At the r2SCAN+rVV10 level, NaBa₃US₆ [R3̄c, no. 167] shows an E_above_hull of 0.0 meV per atom, an E_coh of 5.09 eV per atom, a crystallographic density D_x of 4.69 g/cm^3 and a formation energy with SOC of -2.162 eV per atom.
According to DFT (r2SCAN), KCd₂Zn₂As₂P [R3̄m, no. 166] has an As 4s PDOS per atom integrated over occupied states of 1.8, a VBM-referenced center of mass of the occupied As 4s partial DOS of -10.92 eV, an As 4p PDOS per atom integrated over occupied states of 4.7, a VBM-referenced center of mass of the occupied As 4p partial DOS of -2.60 eV, a P 3p PDOS per atom integrated over occupied states of 4.8 and a VBM-referenced center of mass of the occupied P 3p partial DOS of -2.52 eV.
According to hybrid DFT (HSE06), TlLaSiS₄ [P2₁, no. 4] has a computed minimum direct energy gap of 3.45 eV, a bandgap calculated with spin–orbit coupling (SOC) of 3.37 eV and a computed smallest same-k valence-to-conduction gap with SOC of 3.39 eV.
According to DFT (r2SCAN), Zr₂NiPdCu₂Ga₂ [P4̄m2, no. 115] (remark: metallic, and in good metals electrons carry most of the heat) has a B/G of 4.45, a longitudinal elastic wave velocity (v_l) of 4.84 km s⁻¹, a shear wave velocity of 2.01 km s⁻¹, a Debye-averaged speed of sound of 2.28 km s⁻¹, a θ_D of 275 K and a κ_min of 0.81 W/m·K.
According to DFT (r2SCAN), lead sesquioxide [P2₁/c, no. 14] has an elastic constant C44 of 47.8 GPa, an elastic constant C55 of 29.3 GPa, an elastic constant C66 of 27.7 GPa, an elastic constant C15 of -9.7 GPa, an elastic constant C25 of 6.0 GPa and an elastic constant C35 of 0.4 GPa.
At the DFT (r2SCAN) level, SrZrP₂ [R3m, no. 160] shows an imaginary part of the interband dielectric function at 3 eV of 6.3 and an imaginary part of the interband dielectric function at 5 eV of 8.5.
At the DFT (r2SCAN) level, Ta₄GeC₂As [P6̄m2, no. 187] shows a σ_abs/V for a small spherical nanoparticle in water at λ = 400–700 nm of 13 μm²/μm³ and a σ_abs/V for a small spherical nanoparticle in water at λ = 700–1350 nm of 4.0 μm²/μm³.
According to hybrid DFT (HSE06), Cs₂LiFeH₆ [P3̄m1, no. 164] has a computed minimum direct energy gap of 3.47 eV.
At the DFT (r2SCAN) level, Ti₃PdC [Cmcm, no. 63] shows an elastic constant C44 of 68.6 GPa, an elastic constant C55 of 83.4 GPa and an elastic constant C66 of 48.4 GPa.
According to DFT (r2SCAN), YBiWO₆ [P3̄1c, no. 163] has a shortest W–O distance of 1.93 Å, a shortest Y–O distance of 2.24 Å and a shortest Bi–O distance of 2.39 Å.
At the DFT (r2SCAN) level, Cs₂K(CO₃)₂ [C2/m, no. 12] shows a D(E_F) of 0.80 per eV per atom.
At the DFT (r2SCAN) level, KPaWO6 [Imma] shows a shortest W–O distance of 1.91 Å, a shortest Pa–O distance of 2.15 Å and a shortest K–O distance of 2.90 Å.
According to r2SCAN+rVV10, K₂NaI₃ [Immm, no. 71] has a m_h* (∥ a) of 1.5 mₑ, an effective mass of holes in the b direction of 2.4 mₑ and an effective hole mass along the crystallographic c axis of 3.2 mₑ.
According to r2SCAN+rVV10, RbGdCl4 [P2/c] has a mean Bader atomic volume of rubidium of 27.2 Å^3, a mean Bader atomic volume of gadolinium of 16.9 Å^3 and a mean Bader atomic volume of chlorine of 34.8 Å^3.
At the DFT (r2SCAN) level, KGaTi₂O₆ [C2/c, no. 15] shows an electron effective mass at 7° from the c axis of 2.8 mₑ, an electron effective mass m* along a direction tilted 7° from the reciprocal axis a* of 10 mₑ and an electron effective mass along the b axis of 46 mₑ.
At the DFT (r2SCAN) level, RbPtSi [Cmce] shows a real part of the dielectric function at 633 nm of -3.8 and an ε_2 at 633 nm of 8.3.
At the r2SCAN + spin-orbit coupling level, C15H16BrNO5 [P-1] shows a hole-band spin splitting of 0.00 meV, a coefficient α of the SOC-induced valence-band spin splitting of 0.00 eV Å, a spin-orbit-induced spin splitting in the conduction band of 0.00 meV and a CB spin-splitting coefficient α of 0.00 eV Å.
At the hybrid DFT (HSE06) level, C₁₀H₁₀ClCrNO₃ [P1̄, no. 2] shows a computed minimum direct energy gap of 3.30 eV and a bandgap calculated with spin–orbit coupling (SOC) of 3.26 eV.
According to DFT (r2SCAN), Ni₂PdSb₆ [P3̄1m, no. 162] has an unscreened plasma energy of the conduction electrons of 3.67 eV, a minimum Drude plasma frequency over polarization directions of 3.30 eV, a lowest plasmon frequency of 16.24 eV, a negative of the ratio of the real to the imaginary part of the permittivity at 633 nm of 0.09, a solar energy absorption of an opaque layer of 35 % and a luminous transmittance of a 10 nm thick film of 11 %.
According to r2SCAN+rVV10, Sb2AsP [Cm] has a formation enthalpy of 0.05 eV per atom.
According to DFT (r2SCAN), LaCeMn2Sb2O2 [P4mm] has a Ce 4f PDOS per atom integrated over occupied states of 1.2, a VBM-referenced center of mass of the occupied Ce 4f partial DOS of -0.47 eV, a Mn 3d PDOS per atom integrated over occupied states of 5.5, a VBM-referenced center of mass of the occupied Mn 3d partial DOS of -3.69 eV, a Sb 5s PDOS per atom integrated over occupied states of 1.6 and a VBM-referenced center of mass of the occupied Sb 5s partial DOS of -9.88 eV.
At the r2SCAN+rVV10 level, C₂₉H₃₂N₄O₄ [I4̄, no. 82] shows a C 2p PDOS per atom integrated over occupied states of 2.7, a VBM-referenced center of mass of the occupied C 2p partial DOS of -5.52 eV, a H 1s PDOS per atom integrated over occupied states of 0.6, a VBM-referenced center of mass of the occupied H 1s partial DOS of -6.54 eV, an O 2p PDOS per atom integrated over occupied states of 4.2 and a VBM-referenced center of mass of the occupied O 2p partial DOS of -5.06 eV.
According to DFT (r2SCAN), CoZnSn [Cmcm, no. 63] has a magnitude of the Co spin magnetic moment with spin-orbit coupling of 0.96 μ_B.
At the hybrid DFT (HSE06) level, Bi₄Co₆O₁₉ [R3, no. 146] shows a max abs(m) in Co atomic spheres of 0.90 μ_B and a max abs(m) in O atomic spheres of 0.26 μ_B.
According to DFT (r2SCAN), La2Ir3AlSi4 [P-4m2] has a N(E_F) with SOC of 0.56 per eV per atom and an E_coh with spin-orbit coupling of 5.86 eV per atom.
At the DFT (r2SCAN) level, MoMnRh₂ [I4/mmm, no. 139] shows a σ_abs/V for a small spherical nanoparticle in water at λ = 400–700 nm of 7.0 μm²/μm³ and a σ_abs/V for a small spherical nanoparticle in water at λ = 700–1350 nm of 3.2 μm²/μm³.
According to DFT (r2SCAN), thallium chromate [Pnma, no. 62] has a m*_DOS (electrons) of 5.3 mₑ, an effective conduction band density of states (300 K) of 3e+20 cm^-3, an energy separation to the next conduction band of 0.00 eV, a hole eff. mass of 1.8 mₑ, a density-of-states mass m_d* for holes of 3.2 mₑ and a VB effective density of states at 300 K of 1.4e+20 cm^-3.
At the DFT (r2SCAN) level, WMo₃ [P4/mmm, no. 123] shows an imaginary part of the interband dielectric function at 0.5 eV of 41, an imaginary part of the interband dielectric function at 0.75 eV of 26, an imaginary part of the interband dielectric function at 1 eV of 23, an imaginary part of the interband dielectric function at 1.25 eV of 19, an imaginary part of the interband dielectric function at 1.5 eV of 22 and an imaginary part of the interband dielectric function at 2 eV of 28.
According to DFT (r2SCAN), CuAu₂Zn₈ [C2/m, no. 12] has a width of the hyperbolic frequency range of 0.00 eV and an absorptive part ε_2 of the interband dielectric function averaged from 800 to 2500 nm of 44.
According to r2SCAN+rVV10, AuPCl₄ [P2₁/c, no. 14] has a valence-band hole effective mass at an angle of 4° to c of 0.31 mₑ, an effective mass of holes in the b direction of 3.8 mₑ and a hole effective mass m_h* at 4° from the (100) normal of 5.4 mₑ.
At the r2SCAN+rVV10 level, Sr₃Pu₂HfAs₆ [C2/m, no. 12] shows a computed minimum direct energy gap of 0.18 eV and a bandgap calculated with spin–orbit coupling (SOC) of 0.10 eV.
According to r2SCAN+rVV10 shifted to the HSE06 gap, RbLuGeSe3 [P21/m] has a RI at 589 nm (22° from the c axis) of 2.54, a refractive index at 589 nm for light polarized at 43° to a of 2.65 and a b-axis refractive index at 589 nm of 4.15.